Computed values

[r²SCAN] Y2Ru3CoSi4 in P-4m2, neutral Ru vacancy (site 2 of 3), 30-atom cell: average outward relaxation of the first-neighbor shell around the defect = -0.029 Å, maximum host-atom displacement Δr_max = 0.031 Å
[r2SCAN+D3(BJ)] trigonal ordered Zr0.75Ti0.25As in P3m1, V_Ti⁰, supercell size: 32 atoms: density of electronic states g(E) within roughly 0.4 eV on either side of the Fermi level = 0.412 states/eV per atom
[HISS+SOC] SbTeCl in P3m1, sheet, 1 layer: CBM effective mass = 0.17 m0
[optB88-vdW] cubic HfZrRuRh in F-43m: density of electronic states g(E) within roughly 0.2 eV on either side of the Fermi level = 0.752 states/eV per atom
[DD-r2SCANH] orthorhombic InGa2AlP4 in Amm2: theoretical width of the largest electronic gap close to EF = 2.179 eV, theoretical HOMO-LUMO energy gap ΔEHL = 2.179 eV
[PET-OMAD-S (machine-learned potential)] hexagonal Y6Cu6TeSe2 in P-62m: polycrystalline transverse sound velocity = 2.072 km/s, Debye temperature derived from elastic moduli = 249.7 K
[r²SCAN] Rb3TlLa2In2O8 in C2/m: atomic volume = 18 Å³/atom
[BEEF-vdW] tetragonal Ag2CuSnSe4(100) surface in I-42m, 8.5-Å-thick slab: E_vac − EF = 5.2 eV
[r2SCAN+D3(BJ)] monoclinic SnPtO4 in C2/m, two-dimensional crystal, 1 monolayer: ionization potential = 7.7 eV
[GGA-PBEsol] monoclinic lithium monoarsenide in P21/c, V_As⁰ (site 1 of 2), supercell size: 32 atoms: average outward relaxation of the first-neighbor shell around the defect = -0.035 Å, maximum host-atom displacement Δr_max = 0.540 Å
[r²SCAN] rhombohedral Cd3InGaO6 in R3m, N_O (site 5 of 6), dopant: N, 16.7%: cell parameter a = 3.449 Å, cell parameter along the c axis = 45.31 Å, average distance from the impurity site to the 4 nearest atoms = 2.264 Å, lattice volume change on a per-atom basis = 1.049 %
[r²SCAN] ZrTaIr2 in P4/mmm, Ru substituting for Ir, 1 in 16: substitution energy E_sub = 0.5 eV
[GGA-PBEsol] monoclinic Zr4Rh3Co in Pm: atomic volume = 17 Å³/atom
[r2SCAN+rVV10] monoclinic ScPdIn2 in C2/m, Sn_In (12-fold site), 1/16 substitution: substitution energy E_sub = 0.0 eV
[HSE] hexagonal Mg3Y3CuSi2 in P-62m, Mg_Si⁰, supercell size: 27 atoms: density of electronic states g(E) within roughly 0.4 eV on either side of the Fermi level = 0.340 states/eV per atom
[GGA-PBEsol] triclinic Pb2CdS2Se(010) surface in P1, 4.2-Å-thick slab: CBM depth below vacuum = 3.5 eV
[GGA-PBEsol] monoclinic InAlPSb in Cc: minimum optical phonon frequency ω_min at the Γ point (imaginary modes negative) = 56.30 1/cm
[r²SCAN] TiWO5 in Pmm2, Ga substituting for Ti, 12.5% Ga: cell parameter a = 3.798 Å, b-axis length = 12.66 Å, cell parameter along the c axis = 3.807 Å, average distance from the impurity site to the 2 nearest atoms = 1.841 Å, lattice volume change on a per-atom basis = -0.234 %
[r²SCAN] rhombohedral Cu3Si2(10-11) surface in R-3m, 4.6-Å-thick slab: average nearest-neighbor distance ⟨dNN⟩ = 2.343 Å, slab thickness between the outermost nuclei = 3.617 Å, closest atom–atom distance = 2.292 Å
[r²SCAN] Sc2CoSi2 in P4/mbm, neutral Co-on-Si antisite, 30-atom cell: density of electronic states g(E) within roughly 0.4 eV on either side of the Fermi level = 0.595 states/eV per atom, spin polarization ratio near the Fermi energy = -6.90 %, M_tot per cell = 6.963 μ_B, largest on-site spin moment = 1.558 μ_B
[r²SCAN] Mg3Y3PtCuAl in P3, neutral Y interstitial, 27-atom cell, from the pure elements: formation enthalpy = 3.0 eV
[MEAM (force field)] Co3Cu4 in I4mm, (100) surface, 5.0 Å film (remark: doubtful: the cells may differ in a second way, such as a distortion that only some of them made, so their differences needn't come from the stated change): E_surf = 1.5 J m⁻²
[r²SCAN] tetragonal IrNi3CuAl5 in P4mm: density of electronic states g(E) within roughly 0.4 eV on either side of the Fermi level = 0.319 states/eV per atom
[GGA-PBEsol] tetragonal SrRuGa(101) surface in P4/nmm, 11.3-Å-thick slab: density of electronic states g(E) within roughly 0.2 eV on either side of the Fermi level = 0.604 states/eV per atom
[mBEEF] orthorhombic NbMoSi in Pnma: density of electronic states g(E) within roughly 0.4 eV on either side of the Fermi level = 0.651 states/eV per atom
[mBEEF] orthorhombic K5AgO2Cl2 in Cmmm, V_K⁰ (14-fold site), pure-element reservoirs, 30-atom supercell (remark: doubtful: it includes the strain energy of another functional's geometry): formation enthalpy = 2.0 eV
[rev-vdW-DF2] Pd8In2Bi in Cmmm, Cd substituting for In, 1 in 6 (remark: doubtful: it includes the strain energy of another functional's geometry): substitution energy E_sub = 0.7 eV
[HISS] cubic TaIrCo4 in F-43m, V_Ir⁰, supercell size: 24 atoms (remark: doubtful: the run may have ended in a false, metastable or unconverged electronic or spin state): density of electronic states g(E) within roughly 0.4 eV on either side of the Fermi level = 0.334 states/eV per atom, spin polarization ratio near the Fermi energy = -14.63 %, M_tot per cell = 29.28 μ_B
[GGA-PBEsol] monoclinic Ga4Al4N7P in Cm, P_Ga⁰ (site 3 of 4), pure-element reservoirs, 32-atom supercell: formation enthalpy = 3.0 eV
[HSE] monoclinic CaMgTaN3 in P21/m, H_i⁰, supercell size: 24 atoms: theoretical width of the largest electronic gap close to EF = 1.678 eV, theoretical HOMO-LUMO energy gap ΔEHL = 0.000 eV
[r2SCAN+SOC] rhombohedral Ti2TaMo2(0001) surface in R-3m, 9.2-Å-thick slab: E_vac − EF = 3.6 eV
[rev-vdW-DF2] orthorhombic NbSiC2(100) surface in Pmn21, 9.5-Å-thick slab: density of electronic states g(E) within roughly 0.2 eV on either side of the Fermi level = 0.324 states/eV per atom